Simulation summary

HSE06 gives Mo substituting for La in delafossite LaCuO2 (R-3m) (1 in 13) (remark: doubtful) a calculated widest gap near the Fermi level of 2.289 eV.
SevenNet-l3i5+D3(BJ) (machine-learned potential) predicts that orthorhombic digallium pentatelluride (Ga2Te5) (Cmc21, No. 36) has a lowest optical phonon at the zone centre (negative if imaginary) of 19.16 cm⁻¹.